Calculated properties

compound; symmetry; case; functional; remark; result
the aqueous cleavage of the Ti-O bond of TiF3-OSi(OH)3 (a cluster model of a silicate of Ti) by H2O2 (keeping its O-O bond); -; 3 further explicit waters, etchant at 1 mol/L, a path on which the metal first binds the new group; PBE0-D3(BJ)/SMD//B3LYP-D4; "this method missed its lab check; includes the metal's uptake of water; the metal may hold too few waters; forms with a further bridge, which can be much lower, were left out"; "relative Gibbs energy of the pre-reactive complex (25 °C, separated reactants as zero) -27.2 kJ/mol; relative Gibbs energy of TS1 (Ti-O formation, 25 °C, separated reactants taken as zero) -2.4 kJ/mol; Gibbs free energy at 25 °C of intermediate Int1 (after the metal binds a new ligand other than water, before bond cleavage) referenced to the infinitely separated reactants -23.5 kJ/mol; ΔG of the second intermediate vs. separated reactants (bond intact, new ligand other than H2O on the metal, 25 °C) -6.5 kJ/mol; IM3 free energy (ΔG) measured from the separate reactants at 25 °C with a new group other than water attached to the metal before bond cleavage -18.8 kJ/mol; ΔG_INT4 relative to infinitely separated reactants (bond unbroken, new group other than water bound to the metal), 25 °C -9.2 kJ/mol"
orthorhombic hafnium oxide (HfO2); Pca2_1, No. 29; complex of a nitrogen-on-oxygen substitution and a carbon-on-oxygen substitution, charge 0, spin 1/2, on the O site with 4 Hf at a mean 2.18 Å and the O site with 4 Hf at a mean 2.18 Å, about C1 symmetry, nucleus: O with 3 Hf at 2.04 to 2.15 Å, 2.73 Å from the atom with the most spin; HSE06; the electron may be partly the host's own; PAW-sphere p spin population of the atom 0.019 electrons
SiH2I2 adsorbed on Si-terminated tetragonal MoSi2(112) precovered with 4.0 N(CH3)2 per nm²; -; in-plane cell area 1.24 nm²; rev-vdW-DF2; -; "intra-adsorbate I–Si bond length 2.46 Å; intra-adsorbate Si–H bond length 1.49 Å"
interstitial Si atom beneath the θ-CuAl2(001) surface with Al termination; -; Si coverage of 1.4 atoms/nm², most favorable site 2.15 to 5 Å beneath the surface; rev-vdW-DF2; metastable, as a structure with a displaced host atom lies lower; "lowest of the three vibrational frequencies of Si (host atoms fixed) 200 cm^-1; middle of the three vibrational frequencies of Si (host atoms fixed) 315 cm^-1; Si vibrational frequency (highest of three modes, frozen lattice) 328 cm^-1"
3C-SiC; F-43m; Cl on C's site, net spin 1 μB at charge +2 and 0 μB at charge +1; r2SCAN; this method missed its lab check; "charge-state transition level (2+/+) referenced to the VBM 1.30 eV; charge-state transition level (2+/+) under the CBM 0.42 eV"
unsupported (010) nanosheet comprising 6 cationic layers of orthorhombic Pca21-Hf0.5Zr0.5O2; -; polar axis c, Hf and Zr in alternate planes, 2×1 cell, bare, doped with 1 Si for Hf per 53 Å² cell, dopants in the outermost cation layer; r2SCAN+rVV10; this method missed its lab check; energy change on moving Si from the middle of the film to this site (negative if favorable) -1.041 eV per Si
α-cristobalite SiO2(101) slab bearing 4.9 single silanols (≡Si-OH) per square nanometer of surface; -; band of the O-H stretch of hydrogen-bonded OH bonded to Si (one mode per cell) at the reacting site after the step O-HfI3* + H2S → O-HfI2(SH)* + HI (earlier: HfI4 binds at O-H and loses I as HI), in-plane cell area of 1.6 nm²; r2SCAN+rVV10; "such values missed their lab check in r2SCAN+rVV10; the product may have lower forms; rough for a hydrogen-bonded group"; anharmonic frequency (Morse estimate) 3169 cm^-1
bare r-SnO2(110) (r = rutile); -; ligand transfer O* + COF2 → O-COF* + F*, which hands F to a top Sn atom (originally bonded to 5 O), surface area of 1.29 nm² per cell; transition-state theory on HSE06-D3(BJ)//r2SCAN+rVV10; "not checked against measurements; a barrierless path may exist; a higher saddle may lie on the way; sensitive to the slab's thickness; the saddle covers only a later part of the step"; "log10 of the gas-surface reaction rate per open site in s⁻¹ at 1 Torr and 350 °C, gas phase as the initial state 4.6; log10(k/s⁻¹) from the adsorbed state at 150 °C 1.3; log10(k/s⁻¹) from the adsorbed state at 250 °C 3.5; log10(k/s⁻¹) from the adsorbed state at 350 °C 5.0"
an O vacancy near the interface of SiO2 on the polar faces of Al0.25Ga0.75N; -; 4.4 Å into the amorphous SiO2 from interface 1, the metal face, (0001), of Al0.25Ga0.75N against SiO2, at a site bonded to 2 Si; HSE06; one site in one model; "total spin magnetic moment (q = 0) 0.00 μ_B; d_min(Si–Si) across the vacancy, q = 0 2.40 Å"
amorphous In-Ga oxide (In:Ga = 1:5); -; "Ga atom (bonded to 4 O; 2.75 Å from the defect) at interstitial H (charge +1; as a hydroxyl; nearest metals Ga at 2.4 Å, Ga at 2.5 Å, Ga at 2.7 Å, Ga at 2.7 Å and In at 3.5 Å)"; HSE06 on r2SCAN geometries; "such values missed their lab check; a learned potential made the glass; includes a lasting rearrangement of the glass"; ⁷¹Ga NMR quadrupolar coupling parameter C_Q -16.6 MHz
diamond cubic silicon; -; complex of an interstitial fluorine atom and a substitutional germanium dopant, net spin moment: 1 μB for charge 0, 0 μB for charge -1, metastable defect configuration for charge 0; HSE06; "one charge is never the lowest (negative U); the pair isn't bound at some charges"; "charge-state transition level (0/−) referenced to the VBM 0.05 eV; charge-state transition level (0/−) under the CBM 1.09 eV"
fluorite calcium fluoride; -; bismuth-on-calcium substitution; HSE06; a further charge may be stable; lowest thermodynamically stable charge state -3 e
gas-phase protolysis MnCp2 + PH3 → Mn(PH2)Cp + CpH; -; -; transition-state theory with Eckart tunneling on ωB97M-V//ωB97X-D3(BJ); "this method missed its lab check on rates; a ground state's spin is unsure"; "log10(k_∞/cm³ molecule⁻¹ s⁻¹) at 100 °C -27.8; log10(k_∞/cm³ molecule⁻¹ s⁻¹) at 200 °C -24.8; log10(k_∞/cm³ molecule⁻¹ s⁻¹) at 300 °C -22.7; log10(k_∞/cm³ molecule⁻¹ s⁻¹) at 400 °C -21.2"
first intermediate in the aqueous cleavage of the Si-Sb bond of Si(OH)3-SbH2 (a cluster model of antimony-doped silicon) by OH⁻; -; "3 further explicit waters, etchant at 1 mol/L, associative path; at this point: adduct"; B3LYP-D4/C-PCM; -; Si–Sb distance to the leaving group 2.802 Å
gaseous SiF(OH)2; -; name: fluorodihydroxosilicon; G0W0@ωB97X-D3(BJ)//ωB97X-D3(BJ); not checked against measurements; "binding energy of occupied level 7 counted down from the HOMO, degenerate levels counted once 16.2 eV; binding energy of occupied level 8 counted down from the HOMO, degenerate levels counted once 17.6 eV; binding energy of occupied level 9 counted down from the HOMO, degenerate levels counted once 18.6 eV; binding energy of occupied level 10 counted down from the HOMO, degenerate levels counted once 20.0 eV; binding energy of occupied level 11 counted down from the HOMO, degenerate levels counted once 32.0 eV; binding energy of occupied level 12 counted down from the HOMO, degenerate levels counted once 32.5 eV"
θ-Al2O3; C2/m; Mg on Al's site next to Si on Al's site, charge +1, spin 1/2, on the Al site with 4 O at a mean 1.77 Å and the Al site with 6 O at a mean 1.93 Å, about C1 symmetry, nucleus: O with 2 Al at 1.83 to 1.96 Å and 1 Mg at 2.12 Å, with the most spin; HSE06; HSE06, which gave the structure, may spread the hole too far; "isotropic hyperfine parameter a for ¹⁷O -50.0 MHz; anisotropic ¹⁷O hyperfine coupling constant b (A∥ = a + 2b) -121 MHz; ¹⁷O quadrupolar coupling constant C_Q -13.8 MHz; asymmetry of the EFG tensor 0.30; net spin within the atom's Voronoi cell 0.800 electrons; local s-channel spin population (PAW-sphere projection) 0.012 electrons"
bare Ir(111) facet; -; reaction RuCp2 → C10H9Ru* + H* (dissociative adsorption), A = 1.02 nm² per surface cell; r2SCAN+rVV10; the saddle may be that of another motion; "Bader charge of reacting C (TS) -0.16 e; Bader charge of reacting H (TS) 0.03 e"
the product complex of the gas-phase ligand exchange Nb(N(CH3)2)5 + BH3 → NbH(N(CH3)2)4 + BH2N(CH3)2; -; singlet; ωB97M-V//ωB97X-D3(BJ); not checked against measurements; enthalpy relative to the separated reactants at 298 K -177.5 kJ/mol
hydroxylated wurtzite ZnO(0001) (5.6 bridging OH/nm²); -; "surface Zn atom (bonded to 3 O, and to C of the adsorbate; 1.1 Å below the adsorbate-free surface's top heavy atom) beside intact adsorbed C2H4, adsorption density 0.92 nm⁻²"; PBEsol ΔSCF on r2SCAN+rVV10 geometries; "the slab has an unscreened polarization field; the slab's own field lowers the top's lines by roughly 0.2 eV against the substrate's; its calibration, in a metal, may not carry over; a bond of the surface opens"; Zn 2p3/2 binding energy (referenced to the vacuum level of the adsorbate-free surface, calibrated to one measured line) 1023.77 eV
amorphous mixed oxide of indium, gallium and zinc in the atomic proportions 1:1:2; -; "Ga atom (neighbours O at 1.82, 1.85 and 1.87 Å; H at 1.65 Å; nearest metal Ga at 3.00 Å; 1.65 Å from the defect) at an O vacancy holding two H (charge +2; as one H on metal and a hydroxyl; the missing O was bonded to 1 Ga and 2 Zn; nearest metals Ga at 1.9 Å, Zn at 2.0 Å, Zn at 2.5 Å, Ga at 3.3 Å and Zn at 3.4 Å)"; LAK ΔSCF on r2SCAN geometries; "not checked against measurements; a learned potential made the glass; without the cell's charged background, about 0.2 eV higher per unit of positive charge"; Ga 2p core-level binding energy shift relative to the Ga average in the defect-free film 0.32 eV
O vacancy near the interface of Hf0.5Zr0.5O2/SiO2 on Si(001); -; 1.7 Å into the amorphous Hf0.5Zr0.5O2 from interface 2, the first interface of SiO2 with Hf0.5Zr0.5O2, at a site bonded to 3 Hf, Fermi level at the VBM of Si, against O2 molecules; HISS; "one site in one model; not converged with the cell's size; a lower structure may be missing; not checked against measurements"; E_f (q = +2) 4.42 eV
HfO2 on Al2O3 (both amorphous); -; "Hf atom (bonded to 1 H at 1.99 Å and 6 O at 2.09 to 2.20 Å; bonded to the added H; 1.4 Å into the amorphous HfO2 from the interface) at an O vacancy with added H (charge -1; 0.3 Å into the amorphous HfO2 from the interface) in a stack"; HSE06 ΔSCF; "atoms' shifts narrowly missed their lab check; one small model of the interface; includes a wider rearrangement of the stack; the frozen core made Hf's shifts 21% too large in test molecules"; ΔE_B(Hf 4f) referenced to the average line position inside the a-HfO2 layer without the defect -0.26 eV
Lu-doped layered hexagonal GaN (33.3% of cation sites, layers held flat); -; epitaxially strained to the (0001) plane of the wurtzite phase at -2% biaxial strain, single Ga32Lu16N48 SQS; HSE06 on r2SCAN+rVV10 geometries; not checked against measurements; ΔE vs. wurtzite film 444.3 meV per formula unit
amorphous mixed oxide of indium, gallium and zinc in the atomic proportions 2:3:1; -; "O atom (bonded to 2 Ga and 1 Zn; 3.65 Å from the defect) at interstitial H (charge +1; as a hydroxyl; nearest metals Zn at 2.3 Å, Ga at 2.6 Å, In at 2.6 Å, In at 2.7 Å and Ga at 2.9 Å)"; HSE06 on r2SCAN geometries; "such values missed their lab check; a learned potential made the glass; the sign means little, as η is near 1"; ¹⁷O quadrupole coupling constant (C_Q) -4.58 MHz